| Formula | Symmetry | Theory | Result |
|---|---|---|---|
| Ni(VO)2(PO4)2·4H2O | I4/m | r2SCAN+U | root-mean-square displacement of phosphorus along the c axis at 298 K 0.088 Å; √⟨u_⊥c²⟩ of P at 298 K 0.066 Å; root-mean-square displacement of oxygen along the c axis at 298 K 0.100 Å; √⟨u_⊥c²⟩ of O at 298 K 0.110 Å |
| ZrIr | Cmcm | r²SCAN | root mean square displacement (RMSD) of Zr along the crystallographic a axis at 298 K 0.065 Å; rms displacement u_rms of Zr along [010] at T = 298 K 0.066 Å; root-mean-square displacement of zirconium along the c axis at 298 K 0.071 Å; root mean square displacement (RMSD) of Ir along the crystallographic a axis at 298 K 0.079 Å; rms displacement u_rms of Ir along [010] at T = 298 K 0.067 Å; root-mean-square displacement of iridium along the c axis at 298 K 0.067 Å |
| BaGa2As2 | P21/c | r2SCAN+rVV10 | root mean square displacement (RMSD) of As along the crystallographic a axis at 298 K 0.097 Å; rms displacement u_rms of As along [010] at T = 298 K 0.099 Å; root-mean-square displacement of arsenic along the c axis at 298 K 0.097 Å |
| K3MoO3(PO4) | C2/m | r²SCAN | root mean square displacement (RMSD) of K along the crystallographic a axis at 298 K 0.124 Å; rms displacement u_rms of K along [010] at T = 298 K 0.141 Å; root-mean-square displacement of potassium along the c axis at 298 K 0.132 Å; root mean square displacement (RMSD) of Mo along the crystallographic a axis at 298 K 0.100 Å; rms displacement u_rms of Mo along [010] at T = 298 K 0.099 Å; root-mean-square displacement of molybdenum along the c axis at 298 K 0.086 Å |
| Cs4Au6S5 | P31m | r2SCAN+rVV10 | root-mean-square displacement of cesium along the c axis at 298 K 0.170 Å; √⟨u_⊥c²⟩ of Cs at 298 K 0.186 Å; root-mean-square displacement of gold along the c axis at 298 K 0.173 Å; √⟨u_⊥c²⟩ of Au at 298 K 0.157 Å; root-mean-square displacement of sulfur along the c axis at 298 K 0.191 Å; √⟨u_⊥c²⟩ of S at 298 K 0.175 Å |
| CaPbMnCl6 | P-31c | r2SCAN+U+rVV10 | root-mean-square displacement of calcium along the c axis at 298 K 0.161 Å; √⟨u_⊥c²⟩ of Ca at 298 K 0.126 Å; root-mean-square displacement of lead along the c axis at 298 K 0.126 Å; √⟨u_⊥c²⟩ of Pb at 298 K 0.134 Å; root-mean-square displacement of manganese along the c axis at 298 K 0.153 Å; √⟨u_⊥c²⟩ of Mn at 298 K 0.128 Å |
| CsSmZnTe3 | Cmcm | r2SCAN+rVV10 | root mean square displacement (RMSD) of Zn along the crystallographic a axis at 298 K 0.134 Å; rms displacement u_rms of Zn along [010] at T = 298 K 0.150 Å; root-mean-square displacement of zinc along the c axis at 298 K 0.121 Å; root mean square displacement (RMSD) of Te along the crystallographic a axis at 298 K 0.112 Å; rms displacement u_rms of Te along [010] at T = 298 K 0.125 Å; root-mean-square displacement of tellurium along the c axis at 298 K 0.117 Å |
| Cs2H6TeO6Cl2 | P21/c | r²SCAN | root mean square displacement (RMSD) of Cs along the crystallographic a axis at 298 K 0.184 Å; rms displacement u_rms of Cs along [010] at T = 298 K 0.159 Å; root-mean-square displacement of cesium along the c axis at 298 K 0.161 Å; root mean square displacement (RMSD) of H along the crystallographic a axis at 298 K 0.195 Å; rms displacement u_rms of H along [010] at T = 298 K 0.201 Å; root-mean-square displacement of hydrogen along the c axis at 298 K 0.210 Å |
| Dy3CuSnSe7 | P63 | r²SCAN | root-mean-square displacement of dysprosium along the c axis at 298 K 0.118 Å; √⟨u_⊥c²⟩ of Dy at 298 K 0.108 Å; root-mean-square displacement of copper along the c axis at 298 K 0.203 Å; √⟨u_⊥c²⟩ of Cu at 298 K 0.105 Å; root-mean-square displacement of tin along the c axis at 298 K 0.086 Å; √⟨u_⊥c²⟩ of Sn at 298 K 0.105 Å |
| Ag2PO3F (silver monofluorophosphate) | C2/c | r²SCAN | root mean square displacement (RMSD) of Ag along the crystallographic a axis at 298 K 0.168 Å; rms displacement u_rms of Ag along [010] at T = 298 K 0.163 Å; root-mean-square displacement of silver along the c axis at 298 K 0.160 Å; root mean square displacement (RMSD) of P along the crystallographic a axis at 298 K 0.125 Å; rms displacement u_rms of P along [010] at T = 298 K 0.133 Å; root-mean-square displacement of phosphorus along the c axis at 298 K 0.130 Å |
| La2(CN2)3 | C2/m | r²SCAN | root mean square displacement (RMSD) of N along the crystallographic a axis at 298 K 0.120 Å; rms displacement u_rms of N along [010] at T = 298 K 0.128 Å; root-mean-square displacement of nitrogen along the c axis at 298 K 0.082 Å |
| VO2 (vanadium dioxide) | Pnma | r2SCAN+U | root mean square displacement (RMSD) of V along the crystallographic a axis at 298 K 0.088 Å; rms displacement u_rms of V along [010] at T = 298 K 0.065 Å; root-mean-square displacement of vanadium along the c axis at 298 K 0.072 Å; root mean square displacement (RMSD) of O along the crystallographic a axis at 298 K 0.117 Å; rms displacement u_rms of O along [010] at T = 298 K 0.094 Å; root-mean-square displacement of oxygen along the c axis at 298 K 0.099 Å |
| ordered Mg0.5Zn0.5S | Pmc21 | r²SCAN | root mean square displacement (RMSD) of Mg along the crystallographic a axis at 298 K 0.107 Å; rms displacement u_rms of Mg along [010] at T = 298 K 0.107 Å; root-mean-square displacement of magnesium along the c axis at 298 K 0.112 Å; root mean square displacement (RMSD) of Zn along the crystallographic a axis at 298 K 0.109 Å; rms displacement u_rms of Zn along [010] at T = 298 K 0.107 Å; root-mean-square displacement of zinc along the c axis at 298 K 0.109 Å |
| Li3P7 | P212121 | r²SCAN | root mean square displacement (RMSD) of Li along the crystallographic a axis at 298 K 0.173 Å; rms displacement u_rms of Li along [010] at T = 298 K 0.172 Å; root-mean-square displacement of lithium along the c axis at 298 K 0.174 Å; root mean square displacement (RMSD) of P along the crystallographic a axis at 298 K 0.125 Å; rms displacement u_rms of P along [010] at T = 298 K 0.131 Å; root-mean-square displacement of phosphorus along the c axis at 298 K 0.134 Å |
| ZrCl3 (zirconium trichloride) | C2/m | r2SCAN+rVV10 | root mean square displacement (RMSD) of Zr along the crystallographic a axis at 298 K 0.113 Å; rms displacement u_rms of Zr along [010] at T = 298 K 0.101 Å; root-mean-square displacement of zirconium along the c axis at 298 K 0.134 Å; root mean square displacement (RMSD) of Cl along the crystallographic a axis at 298 K 0.143 Å; rms displacement u_rms of Cl along [010] at T = 298 K 0.129 Å; root-mean-square displacement of chlorine along the c axis at 298 K 0.146 Å |
| Ba2Sr2Fe4O11 | Cmmm | r2SCAN+U | root mean square displacement (RMSD) of Ba along the crystallographic a axis at 298 K 0.069 Å; rms displacement u_rms of Ba along [010] at T = 298 K 0.077 Å; root-mean-square displacement of barium along the c axis at 298 K 0.070 Å; root mean square displacement (RMSD) of Sr along the crystallographic a axis at 298 K 0.074 Å; rms displacement u_rms of Sr along [010] at T = 298 K 0.074 Å; root-mean-square displacement of strontium along the c axis at 298 K 0.074 Å |
| CoMnWO6 | P-31c | r2SCAN+U | root-mean-square displacement of oxygen along the c axis at 298 K 0.074 Å; √⟨u_⊥c²⟩ of O at 298 K 0.071 Å |
| Sr2CaRhO6 | P21/c | r²SCAN | root mean square displacement (RMSD) of Sr along the crystallographic a axis at 298 K 0.094 Å; rms displacement u_rms of Sr along [010] at T = 298 K 0.093 Å; root-mean-square displacement of strontium along the c axis at 298 K 0.093 Å; root mean square displacement (RMSD) of Ca along the crystallographic a axis at 298 K 0.074 Å; rms displacement u_rms of Ca along [010] at T = 298 K 0.073 Å; root-mean-square displacement of calcium along the c axis at 298 K 0.075 Å |
| Sr2CuO2I2 | I4/mmm | r2SCAN+rVV10 | root-mean-square displacement of strontium along the c axis at 298 K 0.104 Å; √⟨u_⊥c²⟩ of Sr at 298 K 0.085 Å; root-mean-square displacement of copper along the c axis at 298 K 0.107 Å; √⟨u_⊥c²⟩ of Cu at 298 K 0.071 Å; root-mean-square displacement of oxygen along the c axis at 298 K 0.114 Å; √⟨u_⊥c²⟩ of O at 298 K 0.083 Å |
| SrAl2S4 (strontium thioaluminate) | Cccm | r²SCAN | root mean square displacement (RMSD) of S along the crystallographic a axis at 298 K 0.092 Å; rms displacement u_rms of S along [010] at T = 298 K 0.107 Å; root-mean-square displacement of sulfur along the c axis at 298 K 0.106 Å |
| FeTaMoO6 | P42nm | r2SCAN+U | root-mean-square displacement of iron along the c axis at 298 K 0.071 Å; √⟨u_⊥c²⟩ of Fe at 298 K 0.075 Å; root-mean-square displacement of tantalum along the c axis at 298 K 0.080 Å; √⟨u_⊥c²⟩ of Ta at 298 K 0.071 Å; root-mean-square displacement of molybdenum along the c axis at 298 K 0.068 Å; √⟨u_⊥c²⟩ of Mo at 298 K 0.068 Å |
| LuNiAl2 | Cmcm | r²SCAN | root mean square displacement (RMSD) of Lu along the crystallographic a axis at 298 K 0.079 Å; rms displacement u_rms of Lu along [010] at T = 298 K 0.070 Å; root-mean-square displacement of lutetium along the c axis at 298 K 0.076 Å; root mean square displacement (RMSD) of Ni along the crystallographic a axis at 298 K 0.067 Å; rms displacement u_rms of Ni along [010] at T = 298 K 0.076 Å; root-mean-square displacement of nickel along the c axis at 298 K 0.072 Å |
| Ca2MnWO6 | P21/c | r2SCAN+U | root mean square displacement (RMSD) of Ca along the crystallographic a axis at 298 K 0.086 Å; rms displacement u_rms of Ca along [010] at T = 298 K 0.081 Å; root-mean-square displacement of calcium along the c axis at 298 K 0.091 Å; root mean square displacement (RMSD) of Mn along the crystallographic a axis at 298 K 0.077 Å; rms displacement u_rms of Mn along [010] at T = 298 K 0.074 Å; root-mean-square displacement of manganese along the c axis at 298 K 0.073 Å |
| CuAsTe | Pnma | r²SCAN | root mean square displacement (RMSD) of Cu along the crystallographic a axis at 298 K 0.114 Å; rms displacement u_rms of Cu along [010] at T = 298 K 0.120 Å; root-mean-square displacement of copper along the c axis at 298 K 0.122 Å; root mean square displacement (RMSD) of As along the crystallographic a axis at 298 K 0.096 Å; rms displacement u_rms of As along [010] at T = 298 K 0.112 Å; root-mean-square displacement of arsenic along the c axis at 298 K 0.105 Å |